DFT results

formula, space group, case, method, remark, result, experiment
C5Nb2Si3, "Imm2, #44", -, PET-MAD-S 1.6 (machine-learned potential), -, shear modulus (Hill average) 88.88 GPa; Young's modulus (Hill average) 228.4 GPa; Poisson's ratio (Hill average) 0.285, -
ordered Mg0.2Zn0.8S, "R3m, #160", "(11-20) surface plane, 7.8 Å film", DFT-r2SCAN, -, surface energy 0.53 J/m², -
L12 FeNi3, -, "neutral antisite Ni on the Fe sublattice (Ni_Fe), 32-atom cell, Ni-rich", DFT-PBEsol, -, defect formation energy 0.05 eV, -
ordered Na1.5Li0.5CO3, "Cm, #8", -, DFT-r2SCAN, -, mean electron mass 0.66 electron masses, -
GeS4Sb2, "R3m, #160", "neutral S vacancy defect (Vac_S) (site 3 of 4), 28-atom cell, from the pure elements", DFT (LDA), doubtful: it includes the strain energy of another functional's geometry, defect formation energy 2.28 eV, -
AuBe, "P2_13, #198", "(001) surface plane, 7.0 Å film", DFT-PBEsol, -, work function 4.92 eV, -
D022-Ga3Ti, -, -, PBE+rVV10L, -, calculated band gap 0.00 eV, "band gap 0 eV (tetragonal, a metal, no gap)"
ordered Hf0.5Zr0.5Si, "Pmc2_1, #26", "(010) surface plane, 15.9 Å film", DFT-PBEsol, -, work function 3.92 eV, -
epsilon-elemental iron, -, "(0001) surface plane, 3.8 Å film", DFT-PBEsol, doubtful, density of states within about 0.2 eV of the Fermi level 1.820 states/eV per atom, -
FeRuV2, "P4/mmm, #123", -, DFT-PBE, -, net moment 0.31 μB per atom, -
GaIn2Sb3, "P3m1, #156", "(11-20) surface plane, 9.0 Å film", DFT-PBEsol, -, electron affinity 3.96 eV, -
Ba5Si3, "P4/ncc, #130", "Ga-on-Si substitution (Ga_Si) (next to 1 Si), 1 in 12", DFT-r2SCAN, -, substitution energy 0.35 eV, -